DFT results

[r2SCAN+rVV10] Cr(CO)6 adsorbate on the clean (111) surface of copper, adsorbed as the whole molecule, 1.14 per square nanometre (remark: this method missed its lab check; at best metastable, as a reacted form is lower in r2SCAN+rVV10): adsorption energy, defined as E(adsorbate/surface) − E(surface) − E(free adsorbate) = -0.45 eV